formula  case  functional  remark  result
a-SiO₂ with an OH site density of 4.1 sites/nm²  reaction O-H* + HfCp(NMe2)3 → O-Hf(C5H5)(NMe2)2* + HNMe2 (HfCp(NMe2)3 = (cyclopentadienyl)tris(dimethylamido)hafnium) at a full inhibitor layer of butyl(dimethylamino)dimethylsilane (bound by SiMe2(nBu)(NMe2) + H* → SiC6H15* + C2H7N; 2.1 per nm²), less one molecule per cell,, 1.45 nm² supercell, gas pressure 10 Pa  transition-state theory on optB88-vdW//r2SCAN+rVV10  not checked against measurements; an unconfirmed saddle; one patch of a glass that a learned potential made; the slab has a lower form; with estimated vibrations  activation energy for reaction out of the adsorbed state from the Arrhenius equation at 250 °C 0.08 eV; log10 of the surface reaction rate constant relative to the adsorbed state, k in s⁻¹, T = 250 °C 11.0; log10(k_rev/s⁻¹) at 250 °C 5.5; log10 of the reaction probability at 250 °C 0.0
clean (0001) surface of ruthenium  reaction HfCp(NMe2)3 → C11H22HfN3* + H* (by C-H scission; HfCp(NMe2)3 = (cyclopentadienyl)tris(dimethylamido)hafnium) at a full inhibitor layer of methanesulfonic acid (bound by MeSO3H → CH3SO3* + ½ H2; 5.7 per nm²), less one molecule per cell,, 1.57 nm² supercell, gas pressure 10 Pa  transition-state theory on rev-vdW-DF2//r2SCAN+rVV10  not checked against measurements; the inhibitors move aside, over an unknown barrier; with estimated vibrations  activation energy for reaction out of the adsorbed state from the Arrhenius equation at 250 °C 1.04 eV; log10 of the surface reaction rate constant relative to the adsorbed state, k in s⁻¹, T = 250 °C -1.7; log10 of the reaction probability at 250 °C -16.3